First-principles data

LAK on r2SCAN geometries predicts that a Zn atom (bonded to 5 O; 2.47 Å from the defect) at interstitial H (charge -1; as a hydroxyl; nearest metals Zn at 2.5 Å, Zn at 2.5 Å, Ga at 2.7 Å, In at 2.9 Å and Ga at 3.0 Å) in amorphous InGaZnO4 (a-InGaZnO4) (remark: such values missed their lab check; a learned potential made the glass; it may ionize in a larger cell; metals trap two of the electrons, and in HSE06 such forms are almost never as stable as charge +1) has a QCC C_Q for Zn-67 of -30.9 MHz.